First-principles data

InGaN2 (Amm2), neutral Ga vacancy (site 2 of 2), 32-atom cell, from the pure elements by r2SCAN+rVV10 -> defect formation energy 7.5 eV
CdAgRbSe₂ (No. 119) by DFT (r2SCAN) -> computed bandgap 1.1 eV
InZrSeS(11-20) (No. 160), 7.2 Å slab by DFT (LDA) -> computed bandgap 0.0 eV
GaIn₂As₂Sb (No. 164), aluminum incorporated on the gallium sublattice (AlGa), site fraction 1/4 by MS-B86bl -> average DOS within approximately ±0.4 eV of the Fermi level 0.459 states/eV per atom